Computed values

With r2SCAN, we obtain for Tl3SbAs2Te6 (C2/m, monoclinic) a heat of formation of -0.2 eV/atom.
Calculations on Se substituting for Cl in CdSnSCl2 (Cmcm) (1 in 12) with mBEEF yield a net spin magnetic moment per cell of 0.998 Bohr magnetons and a maximum local spin moment of 0.216 Bohr magnetons.
With HSE06@PBE, we obtain for the ordered Al0.5Ga0.5N(11-20) surface (P3m1, trigonal) (4.7 Å thick layer) a calculated E_g^dir of 2.792 eV.
Calculations on a 2D sheet of Hf2Ti2VSe10 (C2/m, monoclinic) (1L nanosheet) with rVV10 yield a heat of formation of -0.9 eV/atom.